Relaxed structures from a DFT study of the reaction Bi (adatom) + Si (top layer) → Bi (top layer) + Si (adatom) (incorporation of an adatom) on clean Si(001)-2×1, strained by +3.0% in its plane

They can include metastable forms and reference structures, such as a clean host or a free molecule. Learned potentials proposed many of the starting structures, and made any amorphous part.

A slab (BiH32Si112, net moment 1 μB), relaxed in r2SCAN+rVV10 with the first 64 atoms held:
145
Lattice="15.836 0 0 0 15.836 0 0 0 25" pbc="T T F"
H 1.98 0.826 6
H 5.939 0.826 6
H 9.898 0.826 6
H 13.857 0.826 6
H 1.98 3.134 6
H 5.939 3.134 6
H 9.898 3.134 6
H 13.857 3.134 6
H 1.98 4.785 6
H 5.939 4.785 6
H 9.898 4.785 6
H 13.857 4.785 6
H 1.98 7.093 6
H 5.939 7.093 6
H 9.898 7.093 6
H 13.857 7.093 6
H 1.98 8.743 6
H 5.939 8.743 6
H 9.898 8.743 6
H 13.857 8.743 6
H 1.98 11.052 6
H 5.939 11.052 6
H 9.898 11.052 6
H 13.857 11.052 6
H 1.98 12.703 6
H 5.939 12.703 6
H 9.898 12.703 6
H 13.857 12.703 6
H 1.98 15.011 6
H 5.939 15.011 6
H 9.898 15.011 6
H 13.857 15.011 6
Si 1.98 1.98 6.942
Si 5.939 1.98 6.942
Si 9.898 1.98 6.942
Si 13.857 1.98 6.942
Si 1.98 5.939 6.942
Si 5.939 5.939 6.942
Si 9.898 5.939 6.942
Si 13.857 5.939 6.942
Si 1.98 9.898 6.942
Si 5.939 9.898 6.942
Si 9.898 9.898 6.942
Si 13.857 9.898 6.942
Si 1.98 13.857 6.942
Si 5.939 13.857 6.942
Si 9.898 13.857 6.942
Si 13.857 13.857 6.942
Si 0 1.98 8.273
Si 3.959 1.98 8.273
Si 7.918 1.98 8.273
Si 11.877 1.98 8.273
Si 0 5.939 8.273
Si 3.959 5.939 8.273
Si 7.918 5.939 8.273
Si 11.877 5.939 8.273
Si 0 9.898 8.273
Si 3.959 9.898 8.273
Si 7.918 9.898 8.273
Si 11.877 9.898 8.273
Si 0 13.857 8.273
Si 3.959 13.857 8.273
Si 7.918 13.857 8.273
Si 11.877 13.857 8.273
Si 7.903 -0.001 9.6
Si 11.927 0.002 9.598
Si 15.822 0 9.6
Si 3.974 3.959 9.603
Si 7.873 3.959 9.6
Si 11.893 3.959 9.603
Si 15.777 3.959 9.597
Si 4.008 7.921 9.599
Si 7.903 7.919 9.6
Si 11.926 7.916 9.598
Si 15.821 7.918 9.6
Si 3.976 11.877 9.602
Si 7.859 11.877 9.596
Si 11.893 11.877 9.6
Si 15.793 11.877 9.601
Si 4.006 15.833 9.599
Si 2.003 0.008 10.839
Si 9.922 -0.001 10.832
Si 1.946 3.961 10.822
Si 9.877 3.959 10.838
Si 2.004 7.909 10.836
Si 9.922 7.919 10.833
Si 1.962 11.876 10.84
Si 9.866 11.877 10.819
Si 13.878 0.008 11.02
Si 5.922 3.96 11.024
Si 13.833 3.959 11.034
Si 5.961 7.923 11.022
Si 13.878 7.91 11.02
Si 5.916 11.876 11.034
Si 13.838 11.877 11.024
Si 5.96 15.831 11.021
Si 1.973 1.989 12.11
Si 9.922 1.977 12.118
Si 1.975 5.931 12.113
Si 9.922 5.941 12.118
Si 2.002 9.896 12.117
Si 9.896 9.903 12.108
Si 1.999 13.855 12.121
Si 9.896 13.852 12.107
Si 5.927 1.974 12.397
Si 13.86 1.976 12.416
Si 5.926 5.944 12.399
Si 13.86 5.943 12.417
Si 5.949 9.894 12.418
Si 13.841 9.889 12.395
Si 5.951 13.859 12.417
Si 13.839 13.864 12.395
Si 3.833 1.903 13.614
Si 11.756 1.903 13.612
Si 8.031 1.99 13.59
Si 0.121 2.103 13.63
Si 0.122 5.819 13.632
Si 8.031 5.928 13.589
Si 3.835 6.022 13.621
Si 11.756 6.014 13.612
Si 3.849 9.792 13.619
Si 11.753 9.809 13.622
Si 0.106 9.904 13.586
Si 8.048 10.015 13.632
Si 8.05 13.739 13.632
Si 0.103 13.845 13.588
Si 11.751 13.946 13.622
Si 3.851 13.955 13.619
Si 1.027 0.051 14.309
Si 2.937 3.963 14.318
Si 1.039 7.866 14.313
Si 8.957 7.961 14.321
Si 10.868 11.877 14.332
Si 8.958 15.793 14.321
Si 3.145 11.874 14.443
Si 11.153 3.958 14.642
Si 0.857 11.875 14.639
Si 8.791 3.959 14.674
Si 3.247 0.014 14.95
Si 11.174 7.911 14.949
Si 11.175 0.007 14.953
Si 0.709 3.961 15.027
Si 3.259 7.905 14.976
Si 8.641 11.877 15.013
Bi 9.984 3.956 17.056

A slab (BiH32Si112, net moment 1 μB), relaxed in r2SCAN+rVV10 with the first 64 atoms held:
145
Lattice="15.836 0 0 0 15.836 0 0 0 25" pbc="T T F"
H 1.98 0.826 6
H 5.939 0.826 6
H 9.898 0.826 6
H 13.857 0.826 6
H 1.98 3.134 6
H 5.939 3.134 6
H 9.898 3.134 6
H 13.857 3.134 6
H 1.98 4.785 6
H 5.939 4.785 6
H 9.898 4.785 6
H 13.857 4.785 6
H 1.98 7.093 6
H 5.939 7.093 6
H 9.898 7.093 6
H 13.857 7.093 6
H 1.98 8.743 6
H 5.939 8.743 6
H 9.898 8.743 6
H 13.857 8.743 6
H 1.98 11.052 6
H 5.939 11.052 6
H 9.898 11.052 6
H 13.857 11.052 6
H 1.98 12.703 6
H 5.939 12.703 6
H 9.898 12.703 6
H 13.857 12.703 6
H 1.98 15.011 6
H 5.939 15.011 6
H 9.898 15.011 6
H 13.857 15.011 6
Si 1.98 1.98 6.942
Si 5.939 1.98 6.942
Si 9.898 1.98 6.942
Si 13.857 1.98 6.942
Si 1.98 5.939 6.942
Si 5.939 5.939 6.942
Si 9.898 5.939 6.942
Si 13.857 5.939 6.942
Si 1.98 9.898 6.942
Si 5.939 9.898 6.942
Si 9.898 9.898 6.942
Si 13.857 9.898 6.942
Si 1.98 13.857 6.942
Si 5.939 13.857 6.942
Si 9.898 13.857 6.942
Si 13.857 13.857 6.942
Si 0 1.98 8.273
Si 3.959 1.98 8.273
Si 7.918 1.98 8.273
Si 11.877 1.98 8.273
Si 0 5.939 8.273
Si 3.959 5.939 8.273
Si 7.918 5.939 8.273
Si 11.877 5.939 8.273
Si 0 9.898 8.273
Si 3.959 9.898 8.273
Si 7.918 9.898 8.273
Si 11.877 9.898 8.273
Si 0 13.857 8.273
Si 3.959 13.857 8.273
Si 7.918 13.857 8.273
Si 11.877 13.857 8.273
Si 4.01 0.005 9.607
Si 7.899 0.002 9.607
Si 11.916 -0.001 9.593
Si 15.822 0.007 9.612
Si 7.892 3.949 9.577
Si 3.984 3.96 9.595
Si 11.886 3.957 9.594
Si 15.781 3.964 9.605
Si 4.002 7.915 9.6
Si 7.919 7.926 9.584
Si 11.913 7.921 9.59
Si 15.803 7.915 9.603
Si 3.977 11.873 9.608
Si 7.868 11.877 9.603
Si 11.888 11.878 9.602
Si 15.795 11.87 9.617
Si 9.918 -0.001 10.839
Si 1.966 3.955 10.834
Si 9.876 3.954 10.834
Si 1.988 7.921 10.842
Si 9.919 7.92 10.838
Si 9.871 11.88 10.839
Si 2.008 0.02 10.855
Si 1.972 11.863 10.865
Si 5.956 0.005 11.042
Si 5.95 3.927 10.978
Si 13.82 3.956 11.02
Si 5.979 7.939 10.984
Si 13.852 7.925 11.016
Si 5.914 11.88 11.036
Si 13.829 11.88 11.03
Si 13.862 15.832 11.015
Si 2.001 2.007 12.148
Si 9.89 1.978 12.114
Si 1.876 5.938 12.107
Si 9.887 5.935 12.105
Si 9.891 9.899 12.115
Si 1.997 13.86 12.129
Si 9.893 13.858 12.119
Si 1.977 9.872 12.162
Si 6.047 5.929 12.269
Si 5.953 1.991 12.426
Si 13.803 1.972 12.392
Si 13.772 5.941 12.38
Si 5.966 9.886 12.411
Si 13.811 9.899 12.405
Si 5.951 13.861 12.424
Si 13.827 13.864 12.407
Si 3.946 5.917 13.362
Si 11.727 1.886 13.633
Si 0.065 2.016 13.581
Si 8.048 2.074 13.628
Si 8.045 5.84 13.614
Si 0.011 5.941 13.583
Si 11.712 6.032 13.629
Si 3.875 9.821 13.646
Si 11.728 9.803 13.631
Si 0.074 9.922 13.602
Si 8.049 9.994 13.629
Si 0.103 13.81 13.592
Si 8.047 13.767 13.631
Si 3.85 13.963 13.63
Si 11.739 13.954 13.633
Si 3.852 1.958 13.661
Si 1.033 0.011 14.323
Si 8.917 0.002 14.316
Si 10.851 3.958 14.314
Si 8.906 7.916 14.3
Si 10.868 11.881 14.311
Si 3.005 11.888 14.369
Si 3.101 4.02 14.626
Si 3.046 7.808 14.643
Si 0.733 3.984 14.681
Si 0.686 7.913 14.66
Si 0.76 11.867 14.768
Si 3.249 0.03 14.949
Si 11.145 0.002 15
Si 8.615 3.96 15.001
Si 11.131 7.916 14.998
Si 8.639 11.88 14.991
Bi 4.363 5.936 16.074

A slab (BiH32Si112, net moment 1 μB), relaxed in r2SCAN+rVV10 with the first 64 atoms held:
145
Lattice="15.836 0 0 0 15.836 0 0 0 25" pbc="T T F"
H 1.98 0.826 6
H 5.939 0.826 6
H 9.898 0.826 6
H 13.857 0.826 6
H 1.98 3.134 6
H 5.939 3.134 6
H 9.898 3.134 6
H 13.857 3.134 6
H 1.98 4.785 6
H 5.939 4.785 6
H 9.898 4.785 6
H 13.857 4.785 6
H 1.98 7.093 6
H 5.939 7.093 6
H 9.898 7.093 6
H 13.857 7.093 6
H 1.98 8.743 6
H 5.939 8.743 6
H 9.898 8.743 6
H 13.857 8.743 6
H 1.98 11.052 6
H 5.939 11.052 6
H 9.898 11.052 6
H 13.857 11.052 6
H 1.98 12.703 6
H 5.939 12.703 6
H 9.898 12.703 6
H 13.857 12.703 6
H 1.98 15.011 6
H 5.939 15.011 6
H 9.898 15.011 6
H 13.857 15.011 6
Si 1.98 1.98 6.942
Si 5.939 1.98 6.942
Si 9.898 1.98 6.942
Si 13.857 1.98 6.942
Si 1.98 5.939 6.942
Si 5.939 5.939 6.942
Si 9.898 5.939 6.942
Si 13.857 5.939 6.942
Si 1.98 9.898 6.942
Si 5.939 9.898 6.942
Si 9.898 9.898 6.942
Si 13.857 9.898 6.942
Si 1.98 13.857 6.942
Si 5.939 13.857 6.942
Si 9.898 13.857 6.942
Si 13.857 13.857 6.942
Si 0 1.98 8.273
Si 3.959 1.98 8.273
Si 7.918 1.98 8.273
Si 11.877 1.98 8.273
Si 0 5.939 8.273
Si 3.959 5.939 8.273
Si 7.918 5.939 8.273
Si 11.877 5.939 8.273
Si 0 9.898 8.273
Si 3.959 9.898 8.273
Si 7.918 9.898 8.273
Si 11.877 9.898 8.273
Si 0 13.857 8.273
Si 3.959 13.857 8.273
Si 7.918 13.857 8.273
Si 11.877 13.857 8.273
Si 3.977 0.002 9.607
Si 7.867 0.005 9.607
Si 11.891 0.006 9.612
Si 15.797 -0.001 9.593
Si 3.987 3.949 9.577
Si 7.894 3.96 9.595
Si 11.931 3.963 9.605
Si 15.826 3.957 9.594
Si 3.957 7.926 9.584
Si 7.874 7.915 9.599
Si 11.909 7.915 9.602
Si 15.797 7.921 9.59
Si 4.01 11.876 9.602
Si 7.902 11.874 9.609
Si 11.919 11.87 9.617
Si 15.826 11.878 9.602
Si 1.958 -0.001 10.837
Si 2.001 3.954 10.832
Si 9.911 3.954 10.836
Si 1.955 7.922 10.837
Si 9.887 7.92 10.839
Si 2.008 11.88 10.837
Si 9.868 0.02 10.855
Si 9.907 11.865 10.866
Si 5.92 0.004 11.042
Si 5.928 3.927 10.978
Si 13.892 3.955 11.021
Si 5.898 7.939 10.984
Si 13.86 7.925 11.017
Si 5.963 11.88 11.036
Si 13.885 11.879 11.032
Si 13.85 15.83 11.016
Si 1.988 1.978 12.113
Si 9.874 2.007 12.149
Si 1.989 5.936 12.103
Si 9.996 5.939 12.106
Si 1.984 9.901 12.115
Si 1.984 13.858 12.118
Si 9.882 13.863 12.13
Si 9.902 9.87 12.159
Si 5.832 5.929 12.27
Si 5.924 1.99 12.426
Si 13.909 1.971 12.391
Si 13.94 5.941 12.381
Si 5.912 9.887 12.41
Si 13.901 9.898 12.408
Si 5.926 13.86 12.424
Si 13.885 13.862 12.41
Si 7.932 5.917 13.367
Si 0.15 1.884 13.632
Si 11.811 2.011 13.58
Si 3.829 2.075 13.626
Si 3.831 5.841 13.612
Si 11.862 5.941 13.581
Si 0.165 6.034 13.628
Si 0.149 9.8 13.635
Si 8.003 9.821 13.646
Si 11.8 9.933 13.603
Si 3.828 9.997 13.628
Si 3.83 13.763 13.631
Si 11.773 13.799 13.597
Si 0.14 13.951 13.631
Si 8.027 13.966 13.631
Si 8.025 1.956 13.662
Si 2.961 0.001 14.317
Si 10.844 0.005 14.32
Si 1.028 3.958 14.312
Si 2.972 7.918 14.303
Si 1.012 11.877 14.316
Si 8.895 11.891 14.341
Si 8.772 4.018 14.625
Si 8.833 7.811 14.646
Si 11.189 7.917 14.648
Si 11.139 3.981 14.674
Si 11.129 11.868 14.804
Si 8.628 0.029 14.956
Si 3.262 3.962 14.999
Si 0.746 7.915 15.004
Si 3.24 11.88 14.999
Si 0.734 15.834 14.998
Bi 7.518 5.938 16.081

A slab (BiH32Si112, net moment 1 μB), relaxed in r2SCAN+rVV10 with the first 64 atoms held:
145
Lattice="15.836 0 0 0 15.836 0 0 0 25" pbc="T T F"
H 1.98 0.826 6
H 5.939 0.826 6
H 9.898 0.826 6
H 13.857 0.826 6
H 1.98 3.134 6
H 5.939 3.134 6
H 9.898 3.134 6
H 13.857 3.134 6
H 1.98 4.785 6
H 5.939 4.785 6
H 9.898 4.785 6
H 13.857 4.785 6
H 1.98 7.093 6
H 5.939 7.093 6
H 9.898 7.093 6
H 13.857 7.093 6
H 1.98 8.743 6
H 5.939 8.743 6
H 9.898 8.743 6
H 13.857 8.743 6
H 1.98 11.052 6
H 5.939 11.052 6
H 9.898 11.052 6
H 13.857 11.052 6
H 1.98 12.703 6
H 5.939 12.703 6
H 9.898 12.703 6
H 13.857 12.703 6
H 1.98 15.011 6
H 5.939 15.011 6
H 9.898 15.011 6
H 13.857 15.011 6
Si 1.98 1.98 6.942
Si 5.939 1.98 6.942
Si 9.898 1.98 6.942
Si 13.857 1.98 6.942
Si 1.98 5.939 6.942
Si 5.939 5.939 6.942
Si 9.898 5.939 6.942
Si 13.857 5.939 6.942
Si 1.98 9.898 6.942
Si 5.939 9.898 6.942
Si 9.898 9.898 6.942
Si 13.857 9.898 6.942
Si 1.98 13.857 6.942
Si 5.939 13.857 6.942
Si 9.898 13.857 6.942
Si 13.857 13.857 6.942
Si 0 1.98 8.273
Si 3.959 1.98 8.273
Si 7.918 1.98 8.273
Si 11.877 1.98 8.273
Si 0 5.939 8.273
Si 3.959 5.939 8.273
Si 7.918 5.939 8.273
Si 11.877 5.939 8.273
Si 0 9.898 8.273
Si 3.959 9.898 8.273
Si 7.918 9.898 8.273
Si 11.877 9.898 8.273
Si 0 13.857 8.273
Si 3.959 13.857 8.273
Si 7.918 13.857 8.273
Si 11.877 13.857 8.273
Si 4.017 0.005 9.612
Si 7.903 0.009 9.614
Si 11.899 0.013 9.621
Si 15.821 0 9.601
Si 3.971 3.949 9.591
Si 7.869 3.95 9.589
Si 11.91 3.946 9.584
Si 15.792 3.954 9.583
Si 4 7.926 9.591
Si 7.895 7.926 9.59
Si 11.93 7.926 9.587
Si 15.824 7.924 9.596
Si 3.978 11.878 9.603
Si 7.878 11.87 9.617
Si 11.885 11.871 9.613
Si 15.788 11.872 9.607
Si 2.004 0.008 10.839
Si 9.892 3.92 10.792
Si 1.952 3.956 10.818
Si 2.001 7.911 10.836
Si 9.92 7.949 10.802
Si 1.961 11.877 10.84
Si 9.893 0.041 10.895
Si 9.882 11.853 10.879
Si 13.873 0.001 11.019
Si 5.911 3.937 11.003
Si 13.854 3.946 11.001
Si 5.946 7.935 11.003
Si 13.88 7.922 11.008
Si 5.918 11.884 11.036
Si 13.828 11.859 11.037
Si 5.974 0.021 11.056
Si 9.923 5.925 11.95
Si 1.983 1.989 12.111
Si 1.978 5.928 12.105
Si 1.991 9.898 12.119
Si 1.997 13.856 12.122
Si 9.874 13.863 12.126
Si 9.879 2.038 12.215
Si 9.879 9.86 12.19
Si 5.905 5.926 12.32
Si 13.9 5.934 12.35
Si 13.893 1.976 12.4
Si 5.932 9.9 12.415
Si 13.821 9.87 12.435
Si 5.946 13.869 12.423
Si 13.841 13.853 12.394
Si 5.958 2.011 12.464
Si 8.048 5.931 13.343
Si 11.773 5.915 13.417
Si 3.837 1.909 13.625
Si 11.813 1.937 13.619
Si 0.137 2.104 13.63
Si 0.126 5.815 13.618
Si 3.846 6.01 13.601
Si 3.84 9.796 13.615
Si 0.102 9.903 13.594
Si 0.102 13.843 13.591
Si 8.037 13.789 13.64
Si 11.749 13.898 13.609
Si 3.846 13.957 13.621
Si 11.738 9.786 13.736
Si 8.009 9.971 13.657
Si 8.035 2.138 13.783
Si 1.028 0.049 14.313
Si 2.929 3.964 14.319
Si 1.033 7.862 14.306
Si 10.825 11.859 14.348
Si 8.843 0.027 14.425
Si 3.138 11.875 14.444
Si 8.598 7.85 14.544
Si 11.168 3.981 14.556
Si 0.849 11.874 14.65
Si 10.931 7.703 14.689
Si 11.106 0.008 14.78
Si 8.839 4.247 14.811
Si 3.256 7.895 14.946
Si 3.247 0.015 14.956
Si 0.699 3.965 15.03
Si 8.61 11.881 14.952
Bi 9.362 6.425 16.729

A slab (BiH32Si112, net moment 1 μB), relaxed in r2SCAN+rVV10 with the first 64 atoms held:
145
Lattice="15.836 0 0 0 15.836 0 0 0 25" pbc="T T F"
H 1.98 0.826 6
H 5.939 0.826 6
H 9.898 0.826 6
H 13.857 0.826 6
H 1.98 3.134 6
H 5.939 3.134 6
H 9.898 3.134 6
H 13.857 3.134 6
H 1.98 4.785 6
H 5.939 4.785 6
H 9.898 4.785 6
H 13.857 4.785 6
H 1.98 7.093 6
H 5.939 7.093 6
H 9.898 7.093 6
H 13.857 7.093 6
H 1.98 8.743 6
H 5.939 8.743 6
H 9.898 8.743 6
H 13.857 8.743 6
H 1.98 11.052 6
H 5.939 11.052 6
H 9.898 11.052 6
H 13.857 11.052 6
H 1.98 12.703 6
H 5.939 12.703 6
H 9.898 12.703 6
H 13.857 12.703 6
H 1.98 15.011 6
H 5.939 15.011 6
H 9.898 15.011 6
H 13.857 15.011 6
Si 1.98 1.98 6.942
Si 5.939 1.98 6.942
Si 9.898 1.98 6.942
Si 13.857 1.98 6.942
Si 1.98 5.939 6.942
Si 5.939 5.939 6.942
Si 9.898 5.939 6.942
Si 13.857 5.939 6.942
Si 1.98 9.898 6.942
Si 5.939 9.898 6.942
Si 9.898 9.898 6.942
Si 13.857 9.898 6.942
Si 1.98 13.857 6.942
Si 5.939 13.857 6.942
Si 9.898 13.857 6.942
Si 13.857 13.857 6.942
Si 0 1.98 8.273
Si 3.959 1.98 8.273
Si 7.918 1.98 8.273
Si 11.877 1.98 8.273
Si 0 5.939 8.273
Si 3.959 5.939 8.273
Si 7.918 5.939 8.273
Si 11.877 5.939 8.273
Si 0 9.898 8.273
Si 3.959 9.898 8.273
Si 7.918 9.898 8.273
Si 11.877 9.898 8.273
Si 0 13.857 8.273
Si 3.959 13.857 8.273
Si 7.918 13.857 8.273
Si 11.877 13.857 8.273
Si 3.963 0.004 9.593
Si 7.881 0.003 9.59
Si 4.013 3.959 9.593
Si 7.906 3.959 9.599
Si 11.935 3.959 9.598
Si 15.817 3.959 9.605
Si 3.963 7.914 9.592
Si 7.88 7.915 9.589
Si 11.904 7.923 9.616
Si 15.779 7.923 9.614
Si 4.003 11.877 9.586
Si 7.905 11.877 9.588
Si 11.935 11.878 9.6
Si 15.807 11.877 9.602
Si 11.902 15.83 9.618
Si 15.78 15.831 9.615
Si 2.008 3.958 10.822
Si 9.929 3.96 10.824
Si 1.95 7.92 10.843
Si 9.881 7.924 10.838
Si 1.993 11.877 10.814
Si 9.924 11.878 10.816
Si 1.951 15.831 10.846
Si 9.88 15.826 10.844
Si 5.918 0.034 10.978
Si 5.962 3.96 11.018
Si 13.877 3.96 11.043
Si 5.918 7.886 10.978
Si 5.955 11.879 10.99
Si 13.838 7.941 11.079
Si 13.872 11.878 11.054
Si 13.837 15.813 11.079
Si 1.985 1.985 12.114
Si 9.895 1.983 12.111
Si 1.985 5.932 12.115
Si 9.893 5.936 12.114
Si 1.962 9.913 12.104
Si 9.879 9.913 12.106
Si 1.966 13.837 12.11
Si 9.872 13.837 12.119
Si 5.953 9.86 12.313
Si 5.951 13.898 12.316
Si 5.934 1.988 12.398
Si 13.85 1.979 12.439
Si 5.934 5.933 12.398
Si 13.849 5.941 12.439
Si 13.866 9.942 12.492
Si 13.865 13.812 12.493
Si 8.007 9.836 13.529
Si 3.888 9.92 13.502
Si 3.89 13.843 13.509
Si 7.998 13.922 13.544
Si 0.13 1.897 13.63
Si 8.027 1.891 13.606
Si 3.844 2.095 13.618
Si 11.734 2.074 13.639
Si 3.844 5.828 13.618
Si 11.734 5.846 13.642
Si 0.129 6.019 13.63
Si 8.024 6.037 13.612
Si 0.195 9.898 13.69
Si 11.696 9.99 13.679
Si 11.697 13.76 13.684
Si 0.195 13.856 13.692
Si 2.981 0.025 14.312
Si 10.809 0.006 14.325
Si 1.032 3.958 14.338
Si 8.902 3.964 14.332
Si 2.989 7.901 14.314
Si 10.803 7.912 14.327
Si 8.225 11.877 14.707
Si 1.025 11.876 14.773
Si 3.542 11.882 14.769
Si 0.77 7.928 14.912
Si 8.572 7.957 14.913
Si 10.768 11.874 14.872
Si 0.765 15.827 14.92
Si 8.581 15.809 14.907
Si 3.262 3.962 14.994
Si 11.124 3.96 14.981
Bi 5.901 11.529 16.416

A slab (BiH32Si112, net moment 1 μB), relaxed in r2SCAN+rVV10 with the first 64 atoms held:
145
Lattice="15.836 0 0 0 15.836 0 0 0 25" pbc="T T F"
H 1.98 0.826 6
H 5.939 0.826 6
H 9.898 0.826 6
H 13.857 0.826 6
H 1.98 3.134 6
H 5.939 3.134 6
H 9.898 3.134 6
H 13.857 3.134 6
H 1.98 4.785 6
H 5.939 4.785 6
H 9.898 4.785 6
H 13.857 4.785 6
H 1.98 7.093 6
H 5.939 7.093 6
H 9.898 7.093 6
H 13.857 7.093 6
H 1.98 8.743 6
H 5.939 8.743 6
H 9.898 8.743 6
H 13.857 8.743 6
H 1.98 11.052 6
H 5.939 11.052 6
H 9.898 11.052 6
H 13.857 11.052 6
H 1.98 12.703 6
H 5.939 12.703 6
H 9.898 12.703 6
H 13.857 12.703 6
H 1.98 15.011 6
H 5.939 15.011 6
H 9.898 15.011 6
H 13.857 15.011 6
Si 1.98 1.98 6.942
Si 5.939 1.98 6.942
Si 9.898 1.98 6.942
Si 13.857 1.98 6.942
Si 1.98 5.939 6.942
Si 5.939 5.939 6.942
Si 9.898 5.939 6.942
Si 13.857 5.939 6.942
Si 1.98 9.898 6.942
Si 5.939 9.898 6.942
Si 9.898 9.898 6.942
Si 13.857 9.898 6.942
Si 1.98 13.857 6.942
Si 5.939 13.857 6.942
Si 9.898 13.857 6.942
Si 13.857 13.857 6.942
Si 0 1.98 8.273
Si 3.959 1.98 8.273
Si 7.918 1.98 8.273
Si 11.877 1.98 8.273
Si 0 5.939 8.273
Si 3.959 5.939 8.273
Si 7.918 5.939 8.273
Si 11.877 5.939 8.273
Si 0 9.898 8.273
Si 3.959 9.898 8.273
Si 7.918 9.898 8.273
Si 11.877 9.898 8.273
Si 0 13.857 8.273
Si 3.959 13.857 8.273
Si 7.918 13.857 8.273
Si 11.877 13.857 8.273
Si 3.999 0 9.595
Si 7.916 0.006 9.614
Si 11.918 0.003 9.608
Si 15.807 0.002 9.612
Si 15.814 3.947 9.579
Si 3.974 3.955 9.594
Si 7.869 3.959 9.599
Si 11.893 3.959 9.595
Si 3.998 7.92 9.592
Si 7.89 7.92 9.594
Si 11.912 7.92 9.596
Si 15.834 7.93 9.582
Si 3.975 11.879 9.602
Si 7.896 11.867 9.622
Si 11.89 11.872 9.613
Si 15.773 11.875 9.602
Si 1.966 3.956 10.836
Si 9.875 3.969 10.835
Si 2 7.93 10.836
Si 9.898 7.916 10.836
Si 1.946 11.879 10.822
Si 1.996 15.826 10.837
Si 9.93 0.024 10.879
Si 9.903 11.833 10.895
Si 13.858 0.001 11.048
Si 13.868 3.929 10.968
Si 5.91 3.953 11.015
Si 5.942 7.927 11.007
Si 13.892 7.955 10.973
Si 5.924 11.88 11.022
Si 13.825 11.872 11.046
Si 5.952 15.833 11.01
Si 1.994 1.978 12.117
Si 1.984 5.937 12.112
Si 9.825 5.944 12.099
Si 1.969 9.908 12.111
Si 1.971 13.848 12.114
Si 9.929 13.849 12.141
Si 9.936 2.026 12.166
Si 13.908 5.943 12.237
Si 9.913 9.836 12.193
Si 5.917 1.966 12.392
Si 13.827 1.997 12.424
Si 5.893 5.944 12.37
Si 5.916 9.903 12.397
Si 13.855 9.882 12.434
Si 5.923 13.863 12.399
Si 13.855 13.854 12.434
Si 11.831 5.937 13.355
Si 3.837 1.874 13.619
Si 0.101 1.994 13.586
Si 8.006 2.019 13.602
Si 0.08 5.929 13.568
Si 7.97 5.907 13.553
Si 3.829 6.045 13.605
Si 3.827 9.819 13.614
Si 8.004 9.9 13.598
Si 0.12 10.018 13.633
Si 0.122 13.737 13.637
Si 3.831 13.938 13.62
Si 8.025 13.852 13.597
Si 11.754 2.039 13.713
Si 11.776 9.758 13.71
Si 11.761 13.918 13.652
Si 1.017 7.963 14.299
Si 2.938 11.878 14.32
Si 1.028 15.789 14.313
Si 8.967 0.027 14.351
Si 3.135 3.963 14.427
Si 0.844 3.968 14.63
Si 11.06 11.848 14.588
Si 8.773 11.874 14.594
Si 8.696 3.985 14.667
Si 11.079 4.115 14.794
Si 11.182 0.038 14.903
Si 11.146 7.707 14.863
Si 3.24 7.93 14.956
Si 0.711 11.876 15.028
Si 3.249 15.823 14.97
Bi 8.447 7.875 15.334
Si 12.391 5.869 15.711
